Calculated properties

cyclo[CH(SiCl<sub>3</sub>)CHCHCHCH]* -> cyclo[CH(SiCl<sub>2</sub>)CHCHCHCH]* + Cl* on Si-terminated TaSi<sub>2</sub>(10-12); optB88-vdW//rev-vdW-DF2 (remark: the same calculation in rev-vdW-DF2 missed its lab check); transition-state energy relative to the adsorbed reactant: 1.40 eV; transition-state energy referenced to the vapor-phase reactant: 0.12 eV
a free-standing (111) film of 8 cation layers cut from monoclinic (P21/c) Hf0.5Zr0.5O2, Hf and Zr in alternate planes, with 4 H2O taken up on each face per 49 Å² cell; PBEsol on r2SCAN+rVV10 geometries (remark: not checked against measurements; sensitive to the arrangement of H); vacuum-level difference ΔE<sub>vac</sub> between the two sides (absolute value): 0.12 eV
OSiO_ads → SiO_ads + O_ads on silicon-terminated NiSi<sub>2</sub>(111); optB88-vdW//rev-vdW-DF2 (remark: the same calculation in rev-vdW-DF2 missed its lab check); transition-state energy relative to the adsorbed reactant: 1.82 eV
gas-phase dissociation GaMe(dmae)⁺ → GaMe⁺ + dmae, dmae: 2-dimethylaminoethoxo; ωB97M-V//ωB97X-D3(BJ) (remark: not checked against measurements); energy change on dissociation at 0 K: 5.48 eV
the reaction WOF* → WF* + O* on W(110); rev-vdW-DF2; W-O bond length in the transition state (breaking bond): 3.12 Å; absolute value of the transition-state imaginary frequency, frozen slab: 169 cm⁻¹; net charge on the adsorbate at the saddle point (Bader partitioning): -1.17 e; E<sub>ZPE</sub>(TS) − E<sub>ZPE</sub>(IS): -0.03 eV
free pair of neutral ruthenium and platinum atoms, lowest electronic state found, relative to the separate atoms; scalar-relativistic CCSD(T) (remark: not checked against measurements; lacks spin-orbit coupling, which matters here; less sure, as one determinant describes the pair poorly); pair potential V(r) at r = 2.2 Å: -3.283 eV
TiB2 (P6/mmm), dissolved Ag, rich limits set by the pure elements or spontaneous vacancies, ignoring other compounds; PBEsol on r2SCAN geometries (remark: not checked against measurements; may not be converged with the cell's size; this route is in doubt); activation energy for interstitial diffusion at equilibrium under Ti-rich conditions, referenced to the most stable site: 8.10 eV; activation energy for interstitial diffusion at equilibrium under B-rich conditions, referenced to the most stable site: 10.26 eV
Si dangling bond (backed by three O) near the interface of SiO2 on Si(001) under 1.5% biaxial tension, 3.6 Å into the amorphous SiO2 from interface 2, total charge 0, reaction: Si• + H2 → Si-H + H; RPBE (remark: one path at one site in one model; the same calculation in HSE06 missed its lab check); relative energy of the initial state (zero: separated neutral dangling bond and H<sub>2</sub> gas molecule): 0.09 eV; ΔE<sub>TS</sub> vs. DB⁰ + H<sub>2</sub>(g): 0.65 eV; final-state energy relative to the isolated neutral dangling bond and gas-phase H<sub>2</sub>: 0.65 eV; reaction energy at infinite separation of reactants and products: 0.52 eV
SiMe3(NMe2) adsorbed on bare bixbyite Y2O3(111), coverage 0.52 per nm², intact; RPBE-D3//r2SCAN+rVV10 (remark: not checked against measurements); adsorption energy (negative if bound): -1.27 eV
gaseous Ru(dmbd)(CO)2, dmbd: 2,3-dimethylbutadiene; ωB97X-D3(BJ); μ<sub>tot</sub>: 3.22 D
CH<sub>2</sub>CCH* → CHCCH* + H* on Cu(111); harmonic transition-state theory on RPBE//rev-vdW-DF2; log₁₀ of the forward rate constant k<sub>f</sub> (s⁻¹) at 200 °C: -1.0; log₁₀ of the forward rate constant k<sub>f</sub> (s⁻¹) at 300 °C: 1.4; log₁₀ of the forward rate constant k<sub>f</sub> (s⁻¹) at 400 °C: 3.1; log10 of the site-normalized backward rate constant in s⁻¹ at unit coverages, 300 °C: 6.8
a vacancy of N beside a vacancy of N in free-standing monolayer h-BN; r2SCAN+rVV10 (remark: depends on the cell's size; not checked against measurements); formation energy of the neutral defect relative to gas-phase N<sub>2</sub>: 12.61 eV; formation energy of the neutral defect under B-rich conditions: 7.23 eV; formation energy of the neutral defect under N-rich conditions: 12.61 eV
4H-silicon carbide (P6<sub>3</sub>mc, hexagonal), nitrogen interstitial, net spin 1 μB at charge 0 and 0 μB at charge -1, in a metastable form at charge -1; r2SCAN + one-dimensional multiphonon theory with HSE06 coupling (remark: such values missed their lab check badly, and real capture can be far faster); σ<sub>n</sub>(T = 300 K) for direct multiphonon capture of an electron at a defect of charge 0: 1.8e-14 cm²
bare W(110) versus amorphous Si3N4 with 4.3 NH2 and 4.3 NH per nm², initial uptake of bis(ethylbenzene)molybdenum after the inhibitor acetic acid (100 Pa; a layer with a one-molecule gap in each cell wherever it stays), precursor at 10 Pa; transition-state theory on optB88-vdW//r2SCAN+rVV10 (no better than guessing on published processes) (remark: r2SCAN+rVV10 missed its lab check on sticking probabilities; first steps on ideal surfaces, not a film's selectivity; one patch of a glass that a learned potential made; the slab has a lower form; this approach missed its lab check on selectivity; uptake on Si3N4 is rough; uptake on W(110) is rough); log10 of the ratio of the uptake rate on W(110) to that on Si<sub>3</sub>N<sub>4</sub> at 250 °C: -6.1; log10 of the ratio of the uptake rate on W(110) to that on Si<sub>3</sub>N<sub>4</sub> at 350 °C: -5.1
bulk tetragonal (P4mm) BaTiO3, at -2.2% biaxial strain in its (001) plane; LDA on r2SCAN+rVV10 geometries (remark: not checked against measurements); calculated E<sub>g</sub>: 1.82 eV
Si(001)-(2×1)-H surface, reaction Si2H6(g) + H* → SiH3* + SiH4(g) (exchange with a surface group; the molecule's Si atom gives one of its own H atoms to the leaving group, and takes the surface's) at a surface Ge atom next to Si, 2.36 nm² cell; RPBE//r2SCAN+rVV10 (remark: not checked against measurements); E<sub>ads</sub> before reaction (negative = bound): 0.39 eV; energy of the separated products relative to the separated reactants: -0.22 eV; reaction energy from separated reactants to adsorbed products, before desorption: -0.04 eV; ΔE<sub>des</sub> of the gaseous product: -0.18 eV
β-Si<sub>3</sub>N<sub>4</sub>(0001) surface with 6.0 NH<sub>2</sub> and 6.0 NH groups per nm², N atom (in C6H16HfN2; bonded to 2 C and Hf; one of 2 alike) of the adsorbed product of the step N-H* + N-Hf(NEtMe)3* → (N)2Hf(NEtMe)2* + HNEtMe (earlier: Hf(NEtMe)4 binds at N-H and loses NEtMe as HNEtMe), coverage 0.67 per nm²; r2SCAN ΔSCF on r2SCAN+rVV10 geometries (remark: its lab check passed, but had no case like this; the product may have lower forms); E<sub>B</sub>(N 1s) (adsorbate-free surface E<sub>vac</sub> = 0, calibrated to one experimental line): 401.48 eV; ΔE<sub>B</sub>(N 1s) relative to the substrate line: 1.06 eV; initial-state contribution to the substrate-referenced nitrogen 1s binding-energy shift: 0.78 eV; relaxation contribution to the N 1s chemical shift with respect to the substrate peak: 0.28 eV
a single Ru adatom on α-cristobalite SiO2(101) with 4.9 Si-CH3 per nm², unreacted with the surface; r2SCAN+rVV10 (remark: this method missed its lab check; rests on an intact structure that is metastable against reacting with the surface); single-atom adsorption strength relative to the gas-phase atom (higher = more strongly bound): 0.80 eV
YRhSn (P-62m), r2SCAN structure; PBEsol + Boltzmann transport with a constant relaxation time (remark: the same calculation in r2SCAN missed its lab check on Hall coefficients for a constant mean free path; a component's sign depends on the scattering that is assumed; so anisotropic that a polycrystal's value can lie far from the mean); ordinary R<sub>H</sub> at 295 K (H ∥ a, low-field limit, negative if electron-like): 1.06 ×10⁻¹⁰ m³/C; initial slope dρ_H/dB of the ordinary Hall resistivity at 295 K for B ∥ c (negative if electron-like): 13.3 ×10⁻¹⁰ m³/C; direction-averaged ordinary low-field Hall coefficient R<sub>H</sub> at 295 K (negative for electrons): 5.14 ×10⁻¹⁰ m³/C
monoclinic hafnium oxide (P2<sub>1</sub>/c, monoclinic), vacant oxygen site, charge -2, spin 1, on the O site with 4 Hf at a mean 2.20 Å, about C1 symmetry, nucleus: Hf with 6 O at 2.05 to 2.29 Å, 3.3 Å from the atom with the most spin; DD-PBE0 on HSE06 geometries (remark: the ground state is unsure); atomic spin population (Voronoi partitioning): 0.291 electrons
gas-phase dissociation Ir(dmae)2⁻ → Ir(dmae)⁻ + dmae, dmae: 2-dimethylaminoethoxo; ωB97M-V//ωB97X-D3(BJ) (remark: not checked against measurements; a ground state's spin is unsure; more diffuse functions might bind the anion more; the ion is at best metastable); energy change on dissociation at 0 K: 5.10 eV
organosilicate glass (SiCOH) with CH2 as a quarter of its bridges (modelled as Si32C16O48H32), reaction Si-C + H2 → Si-H + H-C of one molecule with one Si-C bond, at one 1.87 Å bond picked as typical, with the attacked Si bonded to 1 O and 3 C, and the leaving C to 2 H and 2 Si at angles of 109°, 110° and 116° to the bond; r2SCAN+rVV10 (remark: this method missed its lab check on reaction energies; the glass is a bond-switching model); Δ<sub>r</sub>E relative to the infinitely separated molecule and glass, negative if exoergic: 0.37 eV
HF-mediated Ge–Si bond scission in the SiGe model cluster Ge(SiH<sub>3</sub>)(OH)<sub>2</sub>-SiH<sub>3</sub> in water, 3 further explicit waters, etchant at 1 mol/L, associative path; DLPNO-CCSD(T)/CBS//B3LYP-D4 plus ωB97M-V/SMD solvation (remark: this method missed its lab check); ΔG<sub>RC</sub> relative to isolated reactants (T = 25 °C): 17.7 kJ/mol; free-energy difference at 25 °C (first intermediate, an adduct, minus separated reactants): 73.2 kJ/mol; relative free energy of TS2 at 25 °C (Ge-Si cleavage, separated reactants taken as zero): 163.9 kJ/mol; relative free energy of the bond-cleaved second intermediate bearing a new group on its center (25 °C, sum of isolated reactants set to zero): 155.3 kJ/mol; relative Gibbs energy of the post-reaction complex (25 °C, separated reactants as zero): -17.8 kJ/mol
amorphous In-Ga-Zn oxide (In:Ga:Zn = 1:4:1), O vacancy (charge +1; the missing O was bonded to 2 Ga and 1 Zn; nearest metals Zn at 1.8 Å, Ga at 1.8 Å, Ga at 2.3 Å, Zn at 3.5 Å and In at 3.6 Å); HSE06 on r2SCAN geometries (remark: not checked against measurements; a learned potential made the glass; this form is never the stable one in HSE06); overall ESR hyperfine broadening from In, Ga and H nuclei (standard deviation σ): 73.3 mT; rms EPR linewidth ΔB<sub>rms</sub> (whole pattern, In, Ga and H hyperfine structure, top-contributing nucleus left out): 5.8 mT; spin participation number divided by the number of atoms in the cell (N ≈ 170): 0.032
an O vacancy near the interface of monoclinic HfO2(001) on amorphous SiO2, 6.0 Å into the amorphous SiO2 from interface 1, total charge 0, reaction: Si-Si + a free H atom → Si• + H-Si, or a bridge of H; r2SCAN+rVV10 (remark: one path at one site in one model; not checked against measurements); activation barrier in the forward direction: 0.04 eV; back-reaction barrier, E<sub>b</sub>,rev: 0.74 eV; reaction energy, ΔE: -0.69 eV
tetragonal germanium dioxide, nitrogen-on-oxygen substitution, charge 0, spin 1/2, about C2v symmetry, nucleus: Ge with 5 O at 1.86 to 1.92 Å and 1 N at 1.91 Å, 1.91 Å from the atom with the most spin, mean of 2 alike; r2SCAN on HSE06 geometries (remark: the isotropic part lacks core polarization); isotropic component of the germanium-73 hyperfine tensor: 18.7 MHz; uniaxial part (A∥ − A<sub>iso</sub>)/2 of the Ge-73 hyperfine tensor: 0.55 MHz
P2O5-SiO2 glass with an atomic ratio Si:P of 8:1 (model composition Si<sub>32</sub>P<sub>4</sub>O<sub>74</sub>), one NO molecule, at one cell's bottleneck, in a ring of 9 Si, 1 P and 10 O atoms, centred 1.48 Å from the nearest atom of the undisturbed glass, closest contact N to O 2.53 Å; rev-vdW-DF2 on r2SCAN+rVV10 geometries (remark: not checked against measurements; the glass is a bond-switching model; the search can miss sites where the gas takes an electron or reacts); energy barrier for permeation from the gas phase to the highest saddle point on the most favourable path through the glass: 0.76 eV; E<sub>TS</sub> − E<sub>min</sub> for diffusion (TS: highest point of the easiest path through the glass, min: lowest-energy site): 1.13 eV
the gas-phase dissociative electron attachment e⁻ + GeH2(OMe) → GeH2 + OCH3⁻; CCSD(T)//ωB97X-D3(BJ) (remark: not checked against measurements); thermochemical reaction threshold ΔE(0 K): 1.12 eV
Hf<sub>0.5</sub>Zr<sub>0.5</sub>O<sub>2</sub>:Mg (Pca2₁, 6.25% cation-site substitution, 3.12% of O sites vacant for charge balance), (001) film at -2% biaxial strain, one quasi-random Hf15Zr15Mg2O62 cell; r2SCAN+rVV10; theoretical density: 8.118 g cm⁻³; effective frequency of the polar lattice vibrations: 303 cm⁻¹
Al adatom at a close-packed Mo(110) step; DFT (PBEsol); E<sub>step</sub> − E<sub>terrace</sub> (adatom at the lower step edge): -0.856 eV
amorphous indium gallium zinc oxide with an atomic ratio of In:Ga:Zn = 4:1:1, H atom (of a hydroxyl; nearest O at 0.978 and 1.87 Å; its O has In at 2.12 Å (which has 6 O), In at 2.12 Å (5 O), In at 2.38 Å (6 O)) at interstitial H (charge +1; as a hydroxyl; nearest metals In at 2.3 Å, In at 2.6 Å, Zn at 2.6 Å, In at 2.6 Å and In at 2.8 Å); HSE06 on r2SCAN geometries (remark: such values missed their lab check, which had only other elements; a learned potential made the glass); ²H quadrupole coupling C_Q (eQV_zz/h): 0.258 MHz; electric field gradient asymmetry parameter: 0.07
methylated silica glass (SiCOH) with three Si atoms per methyl group (simulation cell Si<sub>30</sub>C<sub>10</sub>O<sub>55</sub>H<sub>30</sub>), reaction Si-CH3 + HCl → Si-Cl + CH4 of one molecule with one Si-CH3 bond, at one 1.83 Å bond picked as typical, with the attacked Si bonded to 3 O and 1 C, and the leaving C to 3 H and 1 Si at angles of 109°, 111° and 112° to the bond; r2SCAN+rVV10 (remark: this method missed its lab check on reaction energies; the glass is a bond-switching model); reaction energy (relative to the gas-phase molecule and pristine glass, by-product in the gas phase, negative if exothermic): -1.01 eV